First-principles data

fluorinated α-Al2O3(0001), with 15.3 bridging F per nm², then modified (O replaced by 2 F: 0.7 per nm²), recoil ejection of AlF from the surface, kick along the outward normal to the group AlF as a whole, which has 3 Al-F bonds to the surface and whose Al lies 1.63 Å below the highest atom, 1.37 nm² cell at 0 K, one trajectory after a recoil of 17.78 eV, the departing fragment being the kicked atoms with any ligands that hung on them, less any that have broken away
functional: r2SCAN molecular dynamics
maximum backward pull on the departing fragment: 8.38 eV/Å
height of the departing fragment above its starting position at the greatest restoring force: 1.03 angstrom